DFT results

Crystal & System & Theory & Remark & Shortest bond from adsorbate Hf to surface O [Å] \\
\hline
Hf(NMe2)4 adsorbed on bare IrO2(110) & coverage 0.83 per nm², reacted: split into HfC8H23N4 (on Ir and O) and H (on Ir), 1 C-H bond opened & vdW-DF2 & the thin slab distorts & 2.18 \\